DFT results

## CoGa3/InGaAs2 (001) interface
r2SCAN results
interface energy: 0.81 J/m2

## Y2C/4H-SiC (000-1) interface
r2SCAN with HSE06 band edges results
remark: this method failed its lab check
barrier height ΦBn: 2.48 eV
barrier height ΦBp: 0.66 eV

## Pd (111) on a Si-terminated A15-type V3Si (111) substrate
r2SCAN+rVV10 results
interfacial distance: 1.48 Å

## W (110) on a rock salt-type NaCl (001) substrate
r2SCAN+rVV10 results
interfacial distance: 2.98 Å

## phase III KNO3 (11-20) covered by hexagonal WSe2 (0001)
r2SCAN+rVV10 results
work of separation W_sep: 0.23 J/m2
smallest cross-interface atomic separation: 3.21 Å
interfacial dipole energy: 0.08 eV

## amorphous TaO2.14N0.24/single-layer WSe2 gate stack
r2SCAN with hybrid band edges results
remark: a learned potential made the glass; this method failed its lab check
electron tunneling barrier: 0.10 eV
hole tunneling barrier: 2.92 eV

## sillenite Bi12SiO20 (100) covered by hexagonal Cr2AlC (0001)
r2SCAN+rVV10 results
smallest cross-interface atomic separation: 1.91 Å
interfacial dipole energy: 0.49 eV

## cubic ZrMo2 (111) on hexagonal MoS2 (0001)
r2SCAN+rVV10 with HSE06 band edges results
remark: this method failed a lab check: a barrier's change between two metals on one substrate
barrier height ΦBn: 0.70 eV
barrier height ΦBp: 0.75 eV

## CoAl (110) on an aluminium diboride-type MgB2 (10−11) substrate
r2SCAN+rVV10 results
work of separation W_sep: 3.06 J/m2
effective work of adhesion min(W_sep, 2γ_metal): 3.06 J/m2
contact angle θ: 82 degrees
interfacial distance: 1.72 Å

## Cu (001) on a zabuyelite-type Li2CO3 (001) substrate
r2SCAN+rVV10 with HSE06 band edges results
barrier height ΦBn: 3.62 eV

## Os (0001) on a BN (0001) (layered boron nitride type) substrate
r2SCAN+rVV10 results
remark: this method failed its lab check
work of separation W_sep: 0.50 J/m2
effective work of adhesion min(W_sep, 2γ_metal): 0.50 J/m2
contact angle θ: 150 degrees

## amorphous B0.6Be0.4O1.3/4H-SiC gate stack
dielectric-dependent PBE0 results
remark: a learned potential made the glass
theoretical band gap of the dielectric: 9.190 eV